Computed values

| formula | symmetry | case | functional | remark | result |
|---|---|---|---|---|---|
| gas-phase dipolar dissociation e⁻ + [MgBr2]2 → MgBr2⁺ + MgBr2⁻ + e⁻ | - | - | B2GP-PLYP-D3(BJ)//ωB97X-D3(BJ) | not checked against measurements | reaction threshold energy from thermochemistry at 0 K 10.97 eV |
| the gas-phase reaction SiMe3(NSi2H6) → SiMe3 + NSi2H6 | - | NSi2H6: disilylamido | ωB97M(2)//PBE0-D3(BJ) | not checked against measurements | reaction enthalpy for bond cleavage at 298 K 493.8 kJ mol⁻¹ |
| β-Si3N4 | - | Re substitutional on Si, net magnetization 1 μB (q = -2), 0 μB (q = -3) | DD-r2SCAN | one charge is never the lowest (negative U) | ΔQ in the one-dimensional configuration coordinate diagram (-2/-3) 2.11 amu^½ Å; largest shift in atomic position between the relaxed -2 and -3 charge states 0.14 Å |
| Ta(HBr)(NH)Br3* → Ta(NH)Br3* + HBr* on TaN(10-11) (ε phase, N-term.) | - | - | harmonic transition-state theory on r2SCAN+rVV10//rev-vdW-DF2 | the same calculation in rev-vdW-DF2 missed its lab check on barriers | log10 k_fwd (s⁻¹) at 200 °C 10.7; log10 k_fwd (s⁻¹) at 300 °C 11.0; log10 k_fwd (s⁻¹) at 400 °C 11.2; log10 k_b (s⁻¹ per site, unit coverages) at 300 °C 2.7 |
| gaseous IrOCl3⁻ | - | doublet, anion of: trichlorooxoiridium | ωB97X-D3(BJ) | a ground state's spin is unsure | least positive Hirshfeld spin population of any chlorine atom -0.01; highest Hirshfeld atomic spin density on any Cl atom 0.04 |
| one In atom on a free-standing trigonal-prismatic (1H) WSe2 monolayer missing two adjacent Se atoms from its upper face | - | - | rev-vdW-DF2 on r2SCAN+rVV10 geometries | the same calculation in r2SCAN+rVV10 missed its lab check | binding energy at the most stable site, relative to the free atom (positive = bound) 2.17 eV; transition-state energy relative to the isolated atom, for passage through the sheet 2.52 eV; energy relative to an adatom on the pristine sheet at its deepest site -1.45 eV; ΔE_TS for passing through the sheet (ref. adatom on pristine sheet) 3.24 eV |
| α-Al2O3 | R-3c, #167 | P substitutional on O, net magnetization 0 μB (q = +7), 1 μB (q = +6) | HISS | it has rearranged away from the named sites; one charge is never the lowest (negative U); the same atoms are lower as another defect; an unsure charge correction; this method missed its lab check | (7+/6+) level relative to the valence band maximum 4.12 eV; (7+/6+) level's depth below the conduction band minimum 5.32 eV |
| ferroelectric orthorhombic HfO2 | - | C interstitial | r2SCAN with HSE06 band edges | a lower state may be missing; a charge may not be stable; the host's gap may be too narrow | (2+/1+) level relative to the valence band maximum 3.08 eV; (2+/1+) level's depth below the conduction band minimum 3.01 eV; (1+/0) level relative to the valence band maximum 3.23 eV; (1+/0) level's depth below the conduction band minimum 2.86 eV |
| hydroxylated MgO(111) whose bridging OH density is 13.1 nm⁻² | - | reaction OH* + aniline → NHPh* + H2O (surface group's replacement), A = 0.91 nm² per surface cell | HSE06-D3(BJ)//r2SCAN+rVV10 | not checked against measurements; includes a rearrangement after desorption; the product isn't quite the equation's | E_des of the gaseous product -1.14 eV |
| Si(110) covered with hydrogen except at the reacting site | - | band of the Si-Cl stretch of Cl bonded to Si (mixed with the motion of the slab's own bonds; 2 modes per cell) at the reacting site after the step SiH2Cl2(g) → SiH2Cl* + Cl* (at two bonded surface atoms (bare Si and bare Si)), in-plane cell area of 1.3 nm² | GGA-PBEsol | the product may have lower forms | mean bond length ⟨r⟩ of the stretching bonds 2.075 Å |
| bare W(110) | - | Mo(CO)6 adsorbed on a full inhibitor layer of pyrrole (bound by pyrrole → C4H4N* + ½ H2; 4.7 per nm²), 1.48 nm² cell | optB88-vdW//r2SCAN+rVV10 | not checked against measurements | adsorption energy for molecular (undissociated) adsorption, negative if favourable -0.80 eV |
| a-In–Ga–Zn–O with cation ratio In:Ga:Zn = 5:1:6 | - | O atom (bonded to 2 In and 2 Zn at 1.98 to 2.18 Å), pristine structure from quench run 4 | r2SCAN with semicore states | such values missed their lab check; a learned potential made the glass | NQCC C_Q for ¹⁷O 3.48 MHz |